Computed values

[PBEsol] PtAuF6 (space group R-3), at 4 GPa (remark: doubtful: a missing or small moment may come from starting with too little spin, or none): density of states within about 0.2 eV of the Fermi energy = 1.154 states/eV per atom
[BEEF-vdW] Mg3Pt2In2 (space group R-3m), on the lattice of Mg3Ni2In2: density of states within about 0.2 eV of the Fermi energy = 0.286 states/eV per atom
[PBEsol] HfRhCoGa (space group F-43m), +1.2% shear strain between [110] and [001]: density of states within about 0.2 eV of the Fermi energy = 0.513 states/eV per atom, Fermi velocity averaged over the Fermi surface = 3.572 10⁵ m/s, spin polarization near E_F = 29.16 %, largest atomic spin magnetic moment = 0.714 μ_B, strain energy per atom = 0.560 meV/atom, τ = 1.043 GPa
[r2SCAN+rVV10] TiPtAg2 (space group P21/m): density of states within about 0.2 eV of the Fermi energy = 0.490 states/eV per atom
[r2SCAN-L] Ti2SnP (space group P63/mmc): density of states within about 0.2 eV of the Fermi energy = 0.855 states/eV per atom
[HSE06] In3GaP4 (space group R-3m), at 6 GPa (remark: doubtful): density of states within about 0.2 eV of the Fermi energy = 0.339 states/eV per atom
[LDA] Co3IrGe4 (space group C2/m): density of states within about 0.2 eV of the Fermi energy = 0.553 states/eV per atom
[r2SCAN] MgLaNi2Al2 (space group P-3m1), on the lattice of MgLaNi2Ga2: density of states within about 0.2 eV of the Fermi energy = 0.596 states/eV per atom
[r2SCAN] CaYFe2O5 (space group P4/mmm), on the lattice of BaYFe2O5: density of states within about 0.2 eV of the Fermi energy = 0.193 states/eV per atom, spin polarization near E_F = -57.68 %, largest atomic spin magnetic moment = 3.782 μ_B
[r2SCAN] Y3CoAl3Si2 (space group P-62m), +1.5% shear strain between [0001] and [1-100]: density of states within about 0.2 eV of the Fermi energy = 0.265 states/eV per atom, strain energy per atom = 1.395 meV/atom, τ = 1.588 GPa
[r2SCAN+D3(BJ)] Hf2VS2Se4 (space group P-3m1), +1.6% uniaxial strain along [0001], other dimensions held: density of states within about 0.2 eV of the Fermi energy = 0.233 states/eV per atom, spin polarization near E_F = 78.01 %, largest atomic spin magnetic moment = 1.415 μ_B, strain energy per atom = 0.563 meV/atom, σ (uniaxial, tension positive) = 0.509 GPa
[rev-vdW-DF2] Mn2Fe5Co3 (space group P2/m) (remark: doubtful): density of states within about 0.2 eV of the Fermi energy = 1.438 states/eV per atom, spin polarization near E_F = 9.10 %, largest atomic spin magnetic moment = 1.789 μ_B
[r2SCAN] La2Pd4GeSb3 (space group P-4m2) (remark: doubtful): density of states within about 0.2 eV of the Fermi energy = 0.367 states/eV per atom
[r2SCAN] Ba4Pt (space group Pm-3m): density of states within about 0.2 eV of the Fermi energy = 0.749 states/eV per atom, Hill shear modulus = 10.13 GPa, isotropic Young's modulus in the Voigt–Reuss–Hill (VRH) scheme = 25.50 GPa, stiffness matrix element C11 = 32.21 GPa, stiffness matrix element C12 = 10.31 GPa, stiffness matrix element C44 = 9.62 GPa
[rVV10+U] Gd2Rh3Al (space group R-3m), at 2.5 GPa: density of states within about 0.2 eV of the Fermi energy = 0.464 states/eV per atom, spin polarization near E_F = 12.76 %, largest atomic spin magnetic moment = 7.135 μ_B
[OFR2] CuSi (space group F-43m): density of states within about 0.2 eV of the Fermi energy = 0.612 states/eV per atom, Fermi velocity averaged over the Fermi surface = 8.826 10⁵ m/s, ΔE relative to Immm = 588.3 meV/atom
[rSCAN] B11 TiAu (space group P4/nmm), +2% biaxial strain in the (001) plane, other dimensions held: density of states within about 0.2 eV of the Fermi energy = 0.532 states/eV per atom, Fermi velocity averaged over the Fermi surface = 3.983 10⁵ m/s, strain energy per atom = 13.29 meV/atom, average in-plane stress (tensile positive) = 6.199 GPa
[HSE06] PdAl (space group P213): density of states within about 0.2 eV of the Fermi energy = 0.215 states/eV per atom
[PBEsol] Fe2Co3Pt2Ni (space group Pmm2): density of states within about 0.2 eV of the Fermi energy = 0.938 states/eV per atom, spin polarization near E_F = -60.07 %, largest atomic spin magnetic moment = 2.709 μ_B
[PBEsol] Ti2ZnN MAX phase, +2% biaxial strain in the (0001) plane: density of states within about 0.2 eV of the Fermi energy = 0.471 states/eV per atom, strain energy per atom = 10.32 meV/atom, average in-plane stress (tensile positive) = 6.682 GPa
[r2SCAN] Ti6AuIn (space group Pm-3), at 1.5 GPa (remark: doubtful: the average over energy may be far from the value at the Fermi level itself, and can even change the other way): density of states within about 0.2 eV of the Fermi energy = 0.934 states/eV per atom
[LDA] MnFeGe (space group Pmmn): density of states within about 0.2 eV of the Fermi energy = 0.693 states/eV per atom, spin polarization near E_F = -38.74 %, largest atomic spin magnetic moment = 2.708 μ_B
[PBEsol] Y2Hf2Rh3 (space group R-3m): density of states within about 0.2 eV of the Fermi energy = 0.636 states/eV per atom
[r2SCAN] Hf2NbB6 (space group P6/mmm): density of states within about 0.2 eV of the Fermi energy = 0.198 states/eV per atom, Hill shear modulus = 233.3 GPa, isotropic Young's modulus in the Voigt–Reuss–Hill (VRH) scheme = 544.6 GPa, stiffness matrix element C11 = 612.0 GPa, stiffness matrix element C12 = 84.04 GPa, stiffness matrix element C13 = 158.2 GPa
[r2SCAN] Sn4C2AsSe (space group P-6m2): density of states within about 0.2 eV of the Fermi energy = 0.211 states/eV per atom
[r2SCAN] W3SeS (space group Cmcm) (remark: doubtful): density of states within about 0.2 eV of the Fermi energy = 0.663 states/eV per atom
[HSE06] TaV2C2 (space group Immm): density of states within about 0.2 eV of the Fermi energy = 0.302 states/eV per atom, Hill shear modulus = 135.4 GPa, isotropic Young's modulus in the Voigt–Reuss–Hill (VRH) scheme = 345.6 GPa, ν_H = 0.276, longitudinal sound velocity v_l (polycrystalline) = 6.933 km/s, v_t (polycrystal) = 3.855 km/s
[r2SCAN+SOC] Hf3B2 (space group P4/mbm): density of states within about 0.2 eV of the Fermi energy = 0.899 states/eV per atom
[PBEsol] TaNb3Mo3Al (space group R3), -1.5% biaxial strain in the (11-20) plane: density of states within about 0.2 eV of the Fermi energy = 0.594 states/eV per atom, strain energy per atom = 8.633 meV/atom, average in-plane stress (tensile positive) = -5.296 GPa
[r2SCAN+rVV10] MoOBr2 (space group C2/m): density of states within about 0.2 eV of the Fermi energy = 0.385 states/eV per atom
[HSE06] Ti6C (space group P-31m): density of states within about 0.2 eV of the Fermi energy = 0.305 states/eV per atom, Hill shear modulus = 95.20 GPa, isotropic Young's modulus in the Voigt–Reuss–Hill (VRH) scheme = 233.9 GPa, stiffness matrix element C11 = 272.6 GPa, stiffness matrix element C12 = 82.81 GPa, stiffness matrix element C13 = 70.33 GPa
[optB88-vdW] Pd3Au2AgIn2 (space group R3m): density of states within about 0.2 eV of the Fermi energy = 0.349 states/eV per atom